DFT results

Formula, Functional, Solute remaining in the grains [at%]
"copper–zirconium alloy (Zr content: 0.15%, grain size: 100 nm, boundary type: Σ5(310))", PBE segregation energy in McLean's isotherm, 0.035